At the HSE06 level, C substituting for As in LiBaAs [P-6m2] shows a (−/0) charge transition level above the VBM of 0.87 eV and a (−/0) charge transition level below the CBM of 0.36 eV.
According to HSE06, Tm on Sr's site in Sr3GeO [Pnma] (site 4c at 0.01 0.25 0.06) (remark: 4f levels left out) has a (0/+) charge transition level above the VBM of 0.73 eV and a (0/+) charge transition level below the CBM of 0.00 eV.